Calculated properties

LAK on r²SCAN geometries gives an In atom (bonded to 6 O; 3.76 Å from the defect) at interstitial H (charge -1; as H on metal; nearest metals In at 1.8 Å, In at 1.9 Å, Zn at 2.8 Å, Zn at 3.0 Å and Zn at 3.3 Å) in a-InGaZnO4 (low density, 5.24 g/cc) (remark: such values missed their lab check, which had only other elements; a learned potential made the glass; usually not the lowest form at this charge; includes a lasting rearrangement of the glass; the sign means little, as η is near 1) a ¹¹⁵In NMR quadrupolar coupling parameter C_Q of -119 MHz.